Calculated properties

1. bare TiN(100), surface Ti atom (bonded to 5 N, and to Cl of the adsorbate; 0.1 Å below the adsorbate-free surface's top heavy atom) beside intact adsorbed AlMe2Cl, coverage 0.86 per nm²: PBEsol ΔSCF on r2SCAN+rVV10 geometries (remark: its lab check passed, but had no case like this; its calibration, in a metal, may not carry over) Ti 2p3/2 core-electron binding energy (CEBE) from E_F on a scale anchored to one measured line 454.82 eV
2. bare C54-TiSi2(001), surface Ti atom (bonded to 2 H and 8 Si; level with the adsorbate-free surface's top heavy atom) beside intact adsorbed H2, coverage 0.64 per nm²: r2SCAN ΔSCF on r2SCAN+rVV10 geometries (remark: its lab check passed, but had no case like this; the thin slab distorts; the surface is metastable, as it has a lower form; its calibration, in a metal, may not carry over) Ti 2p3/2 core-electron binding energy (CEBE) from E_F on a scale anchored to one measured line 453.72 eV